Computed values

Task: estimate the r2SCAN+rVV10 result for the (001) face of BaAg2Te2 (barium silver telluride) (Pnma) (outermost layer Te, subsurface Ag).
Answer: computed surface band gap 0.58 eV

Task: estimate the r2SCAN result for the (001) surface of BaPt(PO4)2 (C2/m) (ending in half a plane of Ba over O).
Answer: computed surface band gap 2.07 eV

Q: What does r2SCAN+U give for the (010) face of ZnCoP2O7 (P21/c) (outermost layer Zn, subsurface Co)?
A: The computed surface band gap is 3.33 eV.

Task: estimate the r2SCAN+rVV10 result for the (001) surface of SnO (Cmce) (ending in Sn over O).
Answer: computed surface band gap 1.64 eV

Q: What does r2SCAN give for the (001) face of Ca2PO3N (Pnma) (outermost layer Ca, subsurface 2 O)?
A: The computed surface band gap is 3.03 eV.

Q: What does r2SCAN give for the (2-1-13) surface of Li8PbO6 (R-3) (ending in Li over Li, Li and 2 O)?
A: The computed surface band gap is 2.22 eV.

Q: What does r2SCAN+U give for the (0001) surface of MnPdTeO6 (P-31c) (ending in half a plane of Mn over 3 O)?
A: The computed surface band gap is 1.54 eV.

Task: estimate the r2SCAN result for the (001) face of Ga4SnO8 (gallium tin oxide) (C2/m) (outermost layer O, subsurface Ga).
Answer: computed surface band gap 1.64 eV

Q: What does r2SCAN give for the (012) surface of CuBSeS (I212121) (ending in S over Cu2B2Se2)?
A: The computed surface band gap is 0.87 eV.

Q: What does r2SCAN give for the (01-1) face of Y3AgO6 (yttrium silver oxide) (P-1) (outermost layer a half-occupied layer of AgO2, subsurface Y)?
A: The computed surface band gap is 0.96 eV.

Q: What does r2SCAN+rVV10 give for the (110) surface of Cs2AgSbCl6 double perovskite (Fm-3m) (ending in half a plane of Cl over Cs2AgSbCl2)?
A: The computed surface band gap is 1.56 eV.

Task: estimate the r2SCAN result for the (01-11) face of apatite-type Ba10(PO4)6S (outermost layer O, subsurface Ba, O, O, PO, Ba, O, Ba, O, P and BaO3).
Answer: computed surface band gap 2.93 eV

Task: estimate the r2SCAN result for the (10-2) face of Na2Zn2O3 (sodium zinc oxide) (P21/c) (outermost layer Na, subsurface Zn).
Answer: computed surface band gap 1.57 eV

Q: What does r2SCAN+rVV10 give for the (20-1) surface of C4H5LiO2 (C2/c) (ending in H (out of H3CO) over HC, H, C, H2CO (out of H3CO) and LiC)?
A: The computed surface band gap is 4.04 eV.

Q: What does r2SCAN give for the (102) face of PrZnSbO (P4/nmm) (outermost layer ZnO, subsurface Sb) (remark: 4f levels left out)?
A: The computed surface band gap is 0.07 eV.

Task: estimate the r2SCAN result for the (110) face of Nowotny–Juza LiCdAs (outermost layer LiCdAs, subsurface LiCdAs).
Answer: computed surface band gap 0.44 eV